Computed values

With PBE0-D3(BJ)//ωB97X-D3(BJ), we obtain for the gas-phase dissociation PhSH → Ph + SH (parent molecule: benzenethiol) (remark: not checked against measurements) a ΔE$_{diss}$(0 K) of 3.69 eV.